Simulation summary

In2Ga2B4As5P3 (P1) by DFT-PBEsol => energy of mixing from InGaB2As4 and InGaB2P4 in the Cm structure -0.915 meV/atom